| formula | space group | method | lowest zone-centre optic mode frequency (negative when imaginary) [cm^-1] | direction-averaged optical dielectric constant | long-wavelength refractive index n<sub>∞</sub> averaged over polarisation directions |
|---|---|---|---|---|---|
| Li1 Na2 Se3 | Cm, no. 8 | DFT (r2SCAN) | 40.70 | 4.982 | 2.232 |